formula  symmetry  method  remark  result
Al2C2Ca  No. 164  DFT (PBEsol)  -  elastic stiffness c13 49.16 GPa; elastic stiffness c33 245.0 GPa; elastic stiffness c44 109.4 GPa; VRH Poisson's ratio 0.164; aggregate compressional wave velocity V_P 9.584 km/s; v_t (polycrystal) 6.077 km/s
Cr2MgO5  No. 63  DFT (r2SCAN)  without LO-TO splitting  highest optical phonon frequency at Γ 968 cm⁻¹